Computed values

amorphous GaF3, reaction Ga(acac)* + F* + Hacac(g) → Ga(acac)2* + HF(g) at a top Ga atom (originally bonded to 5 F), 1.39 nm² cell | HSE06-D3(BJ)//r2SCAN+rVV10 (remark: not checked against measurements; a state may be metastable; one site of one small amorphous model) | reaction energy for uptake of the ligand: -0.16 eV
β-ZrF4 (100) surface, reaction Zr(OCH3)* + F* + CH3OH(g) → Zr(OCH3)2* + HF(g) at a top Zr atom (originally bonded to 6 F), 1.54 nm² cell | ωB97M-V//r2SCAN+rVV10 (remark: not checked against measurements; a state may be metastable) | reaction energy for uptake of the ligand: 0.27 eV
adsorbate-free Y2O3(111) (bixbyite), reaction Y* + CH3OH(g) → Y(OCH3)* + H* (on O) at a top Y atom (originally bonded to 5 O), 1.94 nm² cell | ωB97M-V//r2SCAN+rVV10 (remark: not checked against measurements; a state may be metastable) | reaction energy for uptake of the ligand: -0.55 eV
bare a-HfO2, reaction Hf(hfac)2* + Hhfac(g) → Hf(hfac)3* + H* (on O) at a top Hf atom (originally bonded to 5 O), 1.19 nm² cell | ωB97M-V//r2SCAN+rVV10 (remark: not checked against measurements; a state may be metastable; crowded by its periodic images; one patch of a glass that a learned potential made) | reaction energy for uptake of the ligand: -1.56 eV
fivefold-coordinated site on ScF3(100), reaction Sc(CH3)* + F* + CH4(g) → Sc(CH3)2* + HF(g) at a top Sc atom (originally bonded to 5 F), 1.62 nm² cell | r2SCAN+rVV10 (remark: not checked against measurements; a state may be metastable) | reaction energy for uptake of the ligand: 3.43 eV
bare Cu2O(111), reaction Cu* + Htfac(g) → Cu(tfac)* + H* (on O) (tfac = trifluoroacetylacetonate) at a top Cu atom (originally bonded to 1 O), 1.24 nm² cell | r2SCAN+rVV10 (remark: not checked against measurements) | reaction energy for uptake of the ligand: -1.58 eV
fluorinated rutile SnO2(110) slab with 9.3 surface F per nm², reaction SnCl2* + F* + HCl(g) → SnCl3* + HF(g) at a top Sn atom (originally bonded to 5 O and 1 F), 1.29 nm² cell | r2SCAN+rVV10 (remark: not checked against measurements; a state may be metastable; sensitive to the slab's thickness) | reaction energy for uptake of the ligand: -0.05 eV
(110)-oriented rutile TiO2 with a bare surface, reaction Ti(acac)* + Hacac(g) → Ti(acac)2* + H* (on O) at a top Ti atom (originally bonded to 5 O), 1.15 nm² cell | RPBE//r2SCAN+rVV10 (remark: not checked against measurements; a state may be metastable; crowded by its periodic images; sensitive to the slab's thickness) | reaction energy for uptake of the ligand: 1.18 eV
NiCl2(10-14) with an extra NiCl2 formula unit, reaction Ni(acac)* + Cl* + Hacac(g) → Ni(acac)2* + HCl(g) at the added Ni atom (originally bonded to 4 Cl), 1.44 nm² cell | r2SCAN+rVV10 (remark: not checked against measurements) | reaction energy for uptake of the ligand: -0.21 eV
LaF3(0001), reaction La* + F* + SiH4(g) → LaH* + SiH3F(g) at a top La atom (originally bonded to 9 F), 1.33 nm² cell | RPBE//r2SCAN+rVV10 (remark: not checked against measurements) | reaction energy for uptake of the ligand: 0.83 eV
β-ZrF4(100), reaction Zr* + F* + Si(CH3)3(OCH3)(g) → Zr(OCH3)* + SiF(CH3)3(g) at a top Zr atom (originally bonded to 6 F), 1.54 nm² cell | ωB97M-V//r2SCAN+rVV10 (remark: not checked against measurements) | reaction energy for uptake of the ligand: -0.58 eV
α-Al2O3(0001) slab with a fluorinated surface holding 15.3 F per nm², reaction AlCl2* + F* + SiCl4(g) → AlCl3* + SiFCl3(g) at a top Al atom (originally bonded to 3 O and 3 F), 1.37 nm² cell | RPBE//r2SCAN+rVV10 (remark: not checked against measurements; a state may be metastable) | reaction energy for uptake of the ligand: 1.13 eV
amorphous HfF4, reaction Hf* + F* + CH4(g) → Hf(CH3)* + HF(g) at a top Hf atom (originally bonded to 6 F), 1.39 nm² cell | ωB97M-V//r2SCAN+rVV10 (remark: not checked against measurements; one site of one small amorphous model) | reaction energy for uptake of the ligand: 2.27 eV
(110)-oriented MgF2 surface, reaction Mg(CO)* + CO(g) → Mg(CO)2* at a top Mg atom (originally bonded to 5 F), 1.58 nm² cell | HSE06-D3(BJ)//r2SCAN+rVV10 (remark: not checked against measurements; a state may be metastable) | reaction energy for uptake of the ligand: 1.67 eV
adsorbate-free In2O3(111) (bixbyite), reaction InCl3* + DME(g) → InCl3(DME)* (DME = 1,2-dimethoxyethane) at a top In atom (originally bonded to 5 O), 1.78 nm² cell | rev-vdW-DF2//r2SCAN+rVV10 (remark: not checked against measurements; a state may be metastable; the last uptake includes an O atom's return to its site) | reaction energy for uptake of the ligand: -1.08 eV
InF3(01-12), reaction In* + pyridine(g) → In(py)* (py = pyridine) at a top In atom (originally bonded to 6 F), 1.17 nm² cell | HSE06-D3(BJ)//r2SCAN+rVV10 (remark: not checked against measurements) | reaction energy for uptake of the ligand: -1.13 eV
fluorinated wurtzite ZnO(10-10), with 11.9 F per nm², reaction Zn* + F* + SiCl4(g) → ZnCl* + SiFCl3(g) at a top Zn atom (originally bonded to 4 F and 1 O), 1.34 nm² cell | RPBE//r2SCAN+rVV10 (remark: not checked against measurements; the surface is metastable, as it has a lower form) | reaction energy for uptake of the ligand: -0.83 eV
fluorinated monoclinic ZrO2(-111), with 18.0 F per nm², reaction Zr* + F* + Ga(NMe2)3(g) → Zr(NMe2)* + GaF(NMe2)2(g) at a top Zr atom (originally bonded to already come out onto the surface, 6.4 Å from its site, and has 6 F), in a rebuilt form of the surface, 1.33 nm² cell | ωB97M-V//r2SCAN+rVV10 (remark: not checked against measurements; includes a rearrangement of the surface; the surface has many rebuilt forms, and lower ones may exist; the surface is metastable, as it has a lower form) | reaction energy for uptake of the ligand: -0.01 eV
α-AlF3(11-20), reaction Al(CH3)* + F* + CH4(g) → Al(CH3)2* + HF(g) at a top Al atom (originally bonded to 5 F), 1.39 nm² cell | HSE06-D3(BJ)//r2SCAN+rVV10 (remark: not checked against measurements; a state may be metastable) | reaction energy for uptake of the ligand: 3.31 eV
bare monoclinic ZrO2(-111), reaction Zr(OCH3)2* + CH3OH(g) → Zr(OCH3)3* + H* (on O) at a top Zr atom (originally bonded to 6 O), 1.33 nm² cell | rev-vdW-DF2//r2SCAN+rVV10 (remark: not checked against measurements; a state may be metastable) | reaction energy for uptake of the ligand: -0.90 eV
clean CuO(111) surface, reaction Cu* + Hacac(g) → Cu(acac)* + H* (on O) at a top Cu atom (originally bonded to 3 O), 1.39 nm² cell | HSE06-D3(BJ)//r2SCAN+rVV10 (remark: not checked against measurements; r2SCAN+rVV10 distorts this crystal's cell) | reaction energy for uptake of the ligand: -2.34 eV
(10-14)-oriented CoCl2 surface, reaction Co* + CH3CN(g) → Co(CH3CN)* at a top Co atom (originally bonded to 5 Cl), 1.49 nm² cell | ωB97M-V//r2SCAN+rVV10 (remark: not checked against measurements) | reaction energy for uptake of the ligand: -0.79 eV
(110)-oriented ZnF2 surface, reaction Zn* + F* + HCl(g) → ZnCl* + HF(g) at a top Zn atom (originally bonded to 5 F), 1.65 nm² cell | HSE06-D3(BJ)//r2SCAN+rVV10 (remark: not checked against measurements) | reaction energy for uptake of the ligand: -0.30 eV
fluorinated β-Ga2O3(010) with 11.6 F/nm², reaction Ga(NMe2)2* + F* + Ga(NMe2)3(g) → Ga(NMe2)3* + GaF(NMe2)2(g) at a top Ga atom (originally bonded to 3 F and 2 O), 1.37 nm² cell | rev-vdW-DF2//r2SCAN+rVV10 (remark: not checked against measurements; a state may be metastable; the surface is metastable, as it has a lower form) | reaction energy for uptake of the ligand: -0.01 eV